Diethyl disulfide adsorbed on methylated a-SiO2 representing SiOCH, with surface densities of 2.8 nm⁻² for Si-CH3 and 1.4 nm⁻² for OH (1.45 nm² supercell, gas pressure 10 Pa) was studied in transition-state theory on optB88-vdW//r2SCAN+rVV10 (remark: not checked against measurements; one patch of a glass that a learned potential made; the slab may have a lower form), where its log10 θ_eq of the intact molecule at 250 °C, neglecting reactions equals -4.6.